Computed values

gaseous CF3OCH3, name: methyl trifluoromethyl ether
functional: G0W0@ωB97X-D3(BJ)//ωB97X-D3(BJ)
remark: not checked against measurements
E_B of occupied level 9 (numbered from the HOMO, degenerate levels grouped): 20.1 eV
E_B of occupied level 10 (numbered from the HOMO, degenerate levels grouped): 20.8 eV
E_B of occupied level 11 (numbered from the HOMO, degenerate levels grouped): 22.9 eV
E_B of occupied level 12 (numbered from the HOMO, degenerate levels grouped): 25.1 eV
E_B of occupied level 13 (numbered from the HOMO, degenerate levels grouped): 33.9 eV
E_B of occupied level 14 (numbered from the HOMO, degenerate levels grouped): 38.5 eV

gaseous C2HF5, name: pentafluoroethane
functional: G0W0@ωB97X-D3(BJ)//ωB97X-D3(BJ)
remark: not checked against measurements
E_B of occupied level 9 (numbered from the HOMO, degenerate levels grouped): 21.2 eV
E_B of occupied level 10 (numbered from the HOMO, degenerate levels grouped): 21.4 eV
E_B of occupied level 11 (numbered from the HOMO, degenerate levels grouped): 23.5 eV
E_B of occupied level 12 (numbered from the HOMO, degenerate levels grouped): 26.2 eV
E_B of occupied level 13 (numbered from the HOMO, degenerate levels grouped): 39.0 eV
E_B of occupied level 15 (numbered from the HOMO, degenerate levels grouped): 40.4 eV